[vdW-DF-C09] ClSeY (F-43m): Poisson's ratio (Hill) = 0.372
[r²SCAN] barium scandium tin oxide (Ba2ScSnO6) (Fm-3m): Poisson's ratio (Hill) = 0.273, longitudinal acoustic velocity (polycrystalline average) = 6.285 km/s, shear sound speed (polycrystalline) = 3.510 km/s, θ_D from the mean sound velocity = 477.8 K
[PBEsol] Ti2Al3Ag3 (Pm): Poisson's ratio (Hill) = 0.328, longitudinal acoustic velocity (polycrystalline average) = 5.280 km/s, shear sound speed (polycrystalline) = 2.672 km/s, θ_D from the mean sound velocity = 352.9 K
[LDA] potassium strontium phosphide (KSrP) (F-43m): Poisson's ratio (Hill) = 0.293, longitudinal acoustic velocity (polycrystalline average) = 4.381 km/s, shear sound speed (polycrystalline) = 2.369 km/s, θ_D from the mean sound velocity = 249.1 K
[LDA] zirconium arsenide (Zr3As) (Pm-3n): Poisson's ratio (Hill) = 0.355, longitudinal acoustic velocity (polycrystalline average) = 4.805 km/s, shear sound speed (polycrystalline) = 2.276 km/s, θ_D from the mean sound velocity = 284.9 K
[PBEsol] intermetallic CoNiAgAl (Pmm2): Poisson's ratio (Hill) = 0.346, longitudinal acoustic velocity (polycrystalline average) = 5.307 km/s, shear sound speed (polycrystalline) = 2.577 km/s, θ_D from the mean sound velocity = 369.4 K
[HSE06] NbNi5 (F-43m): Poisson's ratio (Hill) = 0.294, longitudinal acoustic velocity (polycrystalline average) = 6.380 km/s, shear sound speed (polycrystalline) = 3.449 km/s, θ_D from the mean sound velocity = 507.3 K
[vdW-DF2] NaSrZnBi (F-43m): Poisson's ratio (Hill) = 0.271, longitudinal acoustic velocity (polycrystalline average) = 2.812 km/s, shear sound speed (polycrystalline) = 1.575 km/s, θ_D from the mean sound velocity = 163.4 K